amorphous indium zinc oxide with an atomic In:Zn ratio of 2:1, In atom (bonded to 5 O; 3.74 Å from the defect) at interstitial H (charge -1; as H on metal; nearest metals Zn at 1.9 Å, In at 2.0 Å, Zn at 2.1 Å, Zn at 2.8 Å and In at 3.3 Å) by LAK on r²SCAN geometries (remark: such values missed their lab check, which had only other elements; a learned potential made the glass; usually not the lowest form at this charge) -> ¹¹⁵In C_Q 283 MHz
InGaZnO4 with an amorphous structure, Ga atom (neighbours O at 1.83, 1.86 and 1.88 Å; H at 1.56 Å; nearest metal Ga at 2.93 Å; 1.56 Å from the defect) at an O vacancy holding one H (charge -1; as H on metal; the missing O was bonded to 1 In, 2 Ga and 1 Zn; nearest metals Ga at 1.5 Å, Zn at 1.7 Å, In at 2.4 Å, Ga at 2.5 Å and Ga at 2.9 Å) by HSE06 on r²SCAN geometries (remark: such values missed their lab check; a learned potential made the glass; it may ionize in a larger cell; metals trap two of the electrons, and in HSE06 such forms are almost never as stable as charge +1; the sign means little, as η is near 1) -> quadrupole interaction constant C_Q of the ⁷¹Ga nucleus 11.7 MHz, asymmetry parameter η of the electric field gradient tensor 0.99
Ge3≡Ge• dangling bond near the SiO2/Ge(001) interface, 1.1 Å into the Ge from interface 2, total charge 0, reaction: Ge• + HF → Ge-F + H by RPBE + transition-state theory with a kT/h prefactor (remark: one path at one site in one model; a route with other bond changes is lower; not checked against measurements) -> log10 of the forward rate constant (s⁻¹) from the ZPE-corrected barrier at 125 °C -13.0, log10 of the forward rate constant (s⁻¹) from the ZPE-corrected barrier at 400 °C -2.2, log10(k_rev/s⁻¹) with zero-point energy correction at 125 °C 9.9, log10(k_rev/s⁻¹) with zero-point energy correction at 400 °C 11.4
m-ZrO2, defect pair of a H interstitial defect and Hf at the Zr position (H_i–Hf_Zr), q = -1 by DFT-r2SCAN -> QTAIM charge of a single O atom 2.9 Å away from the defect centre -1.34 e, QTAIM charge of a single O atom 3.0 Å away from the defect centre -1.36 e, QTAIM charge of a single O atom 3.1 Å away from the defect centre -1.30 e, QTAIM charge of a single O atom 3.2 Å away from the defect centre -1.30 e, QTAIM charge of a single O atom 3.4 Å away from the defect centre -1.36 e, QTAIM charge of a single O atom 3.6 Å away from the defect centre -1.29 e
α-Al2O3 (R-3c, No. 167), defect pair of a H interstitial defect and Zr at the Al position (H_i–Zr_Al), charge +1, spin 1/2, about C1 symmetry, nucleus: O with 1 H at 1.59 Å and 4 Al at 1.90 to 2.04 Å, 1.59 Å from the atom with the most spin by r²SCAN on HSE06 geometries (remark: this charge is never the stable one) -> ¹⁷O CQ 1.66 MHz, Voronoi atomic spin population ρ 0.162 electrons
O at the Σ3 (112)[1-10] symmetric tilt grain boundary (coherent twin) in bcc W, interstitial solute, areal density 1.36 nm⁻² by r²SCAN + Landauer transport (remark: this method missed its lab check on pure metals' clean boundaries; the functionals differ widely on the added resistance; may not be converged) -> ΔRA relative to the clean boundary 0.104 fΩ m², AR 1.10 fΩ m², mean electron reflection probability 48.0 %, area-normalized Landauer conductance 0.4364 ×10¹⁵ S/m²
TiSi2 (Cmcm, No. 63), Co at the Si position (CoSi), most favorable crystallographically distinct site, rich conditions limited only by the pure elements or spontaneous vacancies, no other intermetallics or compounds included by RPBE on r²SCAN geometries (remark: not checked against measurements) -> solution energy of Co under Ti-rich conditions, relative to bulk Co -0.91 eV, solution energy of Co under Si-rich conditions, relative to bulk Co -0.23 eV
Ta at the W(001)/TiN(001) coincidence interface, solute coverage 1 atom per 0.80 nm², 8:9 coincidence cell, 45° rotation, TiN strained -0.2% and -0.2% by DFT-r2SCAN (remark: not checked against measurements; an idealized interface, with no sites tried inside the TiN) -> ΔE_seg^s, bulk W substitutional site → TiN fracture surface (negative if segregation is favored) 4.64 eV
zinc-blende InP (F-43m), Ga on P's site, charge 0, spin 1, about C3v symmetry, nucleus: Ga with 4 In at 2.54 to 2.69 Å, part of the defect and with the most spin by r²SCAN on HSE06 geometries (remark: the ground state is unsure) -> Voronoi atomic spin population ρ 0.600 electrons
reaction SiH2Cl2* → SiHCl2* + H* on Si-terminated CoSi2(111) precovered with 3.4 acac per nm², 1.49 nm² cell, acac: acetylacetonate by rev-vdW-DF2 (remark: this method missed its lab check on clean surfaces' barriers; the layer has a lower arrangement that the search missed; the surface itself rearranges; counts from the reactant's rearranged layer; the top may be too high, as its layer is in a higher form than the reactant's) -> transition-state energy referenced to the vapor-phase reactant 0.78 eV
(Ca, Hf) co-substituted perovskite SrTiO3 (1 Ca on Sr sites and 1 Hf on Ti sites per 8 formula units), single SQS, relaxed to zero stress by r²SCAN+rVV10 (remark: not checked against measurements; the perovskite cell's tilts and polarity may come from its cation order) -> ΔE vs. 0.875 SrTiO3 (perovskite) + 0.125 CaHfO3 (perovskite) 70.4 meV per formula unit
bare GaN(10-10), surface Ga atom (bonded to 3 N, and to Ru of the adsorbate; 0.3 Å above the adsorbate-free surface's top heavy atom) beside intact adsorbed RuCp2, coverage 1.01 per nm² by PBEsol ΔSCF on r²SCAN+rVV10 geometries (remark: its lab check passed, but had no case like this; partly dissociated, with a bond stretched by over 18%; its calibration, in a metal, may not carry over) -> Ga 2p3/2 core ionization energy (relative to the vacuum level of the surface with no adsorbate, calibrated using one experimental peak) 1121.25 eV
reaction Al(CH3)(Cp)* → Al(Cp)* + CH3* on Al/Cu-terminated η2-CuAl(001) (axes b < c < a) by harmonic transition-state theory on RPBE//rev-vdW-DF2 -> log10 of the rate constant of the forward reaction in s⁻¹ at 200 °C 12.4, log10 of the rate constant of the forward reaction in s⁻¹ at 300 °C 12.7, log10 of the rate constant of the forward reaction in s⁻¹ at 400 °C 13.0, log10 of the reverse reaction rate per site in s⁻¹ at unit coverages and 300 °C 6.4
surface reaction cyclo[CH2CH2CHCHCH](ads) → CpH(ads) + H(ads) on Ir(100) by harmonic transition-state theory on r²SCAN+rVV10//rev-vdW-DF2 (remark: the same calculation in rev-vdW-DF2 missed its lab check on barriers) -> log10 of the rate constant of the forward reaction in s⁻¹ at 200 °C 12.8, log10 of the rate constant of the forward reaction in s⁻¹ at 300 °C 12.9, log10 of the rate constant of the forward reaction in s⁻¹ at 400 °C 12.9, log10 of the reverse reaction rate per site in s⁻¹ at unit coverages and 300 °C 4.1
SiHMe3 adsorbed on bare monoclinic HfO2(001), coverage 0.95 per nm², reacted: split into SiC3H9 (on Hf and O) and H (on Hf), 1 Si-H bond opened by r²SCAN+rVV10 (remark: not checked against measurements; the surface is metastable, as it has a lower form; other products may be lower) -> reactive adsorption energy from the gas (negative if exothermic) -2.36 eV
elementary step Si2H6* → SiH3SiH2* + H* on I-covered Mo(110) with 6.2 preadsorbed I atoms per nm², cell cross-section 1.12 nm^2 by harmonic transition-state theory on RPBE//rev-vdW-DF2 (remark: it may split as it lands; the saddle is mainly another motion than the bond's breaking; may be too fast, as any rise to the separated fragments isn't counted; a reactant or product has no intact minimum; the reactant is unbound in this method, so this means little) -> log10 of the rate constant of the forward reaction in s⁻¹ at 200 °C 3.9, log10 of the rate constant of the forward reaction in s⁻¹ at 300 °C 5.1, log10 of the rate constant of the forward reaction in s⁻¹ at 400 °C 6.0